crystal; system; functional; remark; +4/+2 trap level above the valence band edge of amorphous In2O3 [eV]
O vacancy with added S near the amorphous HfO2/amorphous In2O3 interface; within non-crystalline HfO2, 2.0 Å from interface no. 1; r2SCAN meta-GGA; "one site in one model; includes a wider rearrangement of the stack; the same calculation in HSE06 missed its lab check"; 1.09